Calculated properties

## TlBO2 in R-3c
r2SCAN+rVV10 results
bulk modulus: 40 GPa